First-principles data

1. HfS (P63/mmc): r2SCAN ρ_calc 10.06 g/cc, atomization energy per atom 6.05 eV atom⁻¹, electronic density of states at the Fermi level N(E_F) 0.239 per eV per atom
2. NbS2 (R3m): r2SCAN ρ_calc 4.27 g/cc, formation energy with respect to competing phases 20 meV/atom, atomization energy per atom 5.31 eV atom⁻¹, electronic density of states at the Fermi level N(E_F) 0.64 per eV per atom; vs expt.: NbS2 (phase not stated): cohesive energy = 5.68 eV per atom; NbS2 (rhombohedral, R3m): density = 4.4 g/cm³ (298 K)
3. KRu2As2 (I4/mmm): r2SCAN ρ_calc 6.02 g/cc, formation energy with respect to competing phases -68 meV/atom, atomization energy per atom 4.32 eV atom⁻¹, electronic density of states at the Fermi level N(E_F) 0.49 per eV per atom
4. AcTeBr (Pmmn): r2SCAN ρ_calc 5.48 g/cc, formation energy with respect to competing phases 106 meV/atom, atomization energy per atom 4.42 eV atom⁻¹
5. CsPbF3 (R3c): r²SCAN+rVV10 ρ_calc 6.14 g/cc, formation energy with respect to competing phases 8 meV/atom, atomization energy per atom 4.05 eV atom⁻¹; vs expt.: CsPbF3 (Pm-3m): density = 6 g/cm³
6. TlMoO3 (Pm-3m): r2SCAN ρ_calc 9.17 g/cc, formation energy with respect to competing phases 132 meV/atom, atomization energy per atom 4.92 eV atom⁻¹, electronic density of states at the Fermi level N(E_F) 0.24 per eV per atom
7. L21 Fe2CoSi (Fm-3m): r2SCAN ρ_calc 7.39 g/cc, formation energy with respect to competing phases 181 meV/atom, atomization energy per atom 4.82 eV atom⁻¹, electronic density of states at the Fermi level N(E_F) 0.67 per eV per atom
8. KN3 (C2/m): r2SCAN ρ_calc 1.66 g/cc, formation energy with respect to competing phases 23 meV/atom, atomization energy per atom 3.97 eV atom⁻¹; vs expt.: KN3 (body-centred tetragonal, I4/mcm): density = 2.04 g/cm³